Mg2VI6 (P-31m) by HSE12 -> largest local spin magnetic moment μ_spin 2.685 Bohr magnetons